Within r²SCAN+rVV10, a-Zn₀.₆₉W₀.₁₉Sn₀.₁₂O₁.₅ (remark: a learned potential made the glass) is found to have a vibrational specific heat (harmonic, T = 100 K) of 0.195 J/g·K, a vibrational specific heat (harmonic, T = 150 K) of 0.273 J/g·K, a vibrational specific heat (harmonic, T = 200 K) of 0.332 J/g·K, a vibrational specific heat (harmonic, T = 250 K) of 0.376 J/g·K, a vibrational specific heat (harmonic, T = 300 K) of 0.408 J/g·K and a vibrational specific heat (harmonic, T = 400 K) of 0.449 J/g·K.
Within r²SCAN+rVV10, amorphous Si70C13H12N5 at 2.350 g/cm³ (remark: a learned potential made the glass) is found to have an E-modulus of 126.804 GPa, a mean bond distance of 2.180 Å, an energy of formation of 0.130 eV per atom and a pressure (−Tr(σ)/3) of -1.116 GPa.
amorphous Sn36Zr26Mg20Ga18 oxide was studied in r²SCAN+rVV10 (remark: a learned potential made the glass), where its ε_∞ equals 3.94 and its static permittivity ε_s equals 16.0.
a-Si₀.₆₉La₀.₂₁Al₀.₁O₁.₈₄₅ was studied in r²SCAN+rVV10 (remark: a learned potential made the glass), where its Cahill minimum lattice thermal conductivity at 300 K equals 0.94 W m⁻¹ K⁻¹, its high-temperature limit of the Cahill-Pohl minimum thermal conductivity equals 1.1 W m⁻¹ K⁻¹, its P-wave velocity V_P equals 5.20 km/s and its transverse sound velocity equals 2.89 km/s.
a-Hf₀.₅₂Ta₀.₄₈O₂.₂₄ was studied in r²SCAN with HSE06's shift (remark: a learned potential made the glass), where its theoretical Tauc-plot optical bandgap equals 4.702 eV and its n at 633 nm equals 2.143.
Within r²SCAN+rVV10, a-Si₀.₇₅Zr₀.₂₅OxNy (N/(N+O) = 0.62) (remark: a learned potential made the glass; this method failed its lab check; its conductivities tend to be low) is found to have a 100 K thermal conductivity by the Allen-Feldman (AF) method of 0.405 W m⁻¹ K⁻¹, a 150 K thermal conductivity by the Allen-Feldman (AF) method of 0.607 W m⁻¹ K⁻¹, a 200 K thermal conductivity by the Allen-Feldman (AF) method of 0.761 W m⁻¹ K⁻¹, a 250 K thermal conductivity by the Allen-Feldman (AF) method of 0.878 W m⁻¹ K⁻¹, a 400 K thermal conductivity by the Allen-Feldman (AF) method of 1.09 W m⁻¹ K⁻¹ and a 500 K thermal conductivity by the Allen-Feldman (AF) method of 1.16 W m⁻¹ K⁻¹.
Within r²SCAN+rVV10, a-Ge₄₀Se₃₃Si₂₇ (remark: a learned potential made the glass) is found to have a density ρ of 4.23 g/cc.
Within r²SCAN+rVV10, amorphous Ge6S57Se37 (remark: a learned potential made the glass; this method failed its lab check; its conductivities tend to be low) is found to have a 600 K thermal conductivity by the Allen-Feldman (AF) method of 0.129 W m⁻¹ K⁻¹.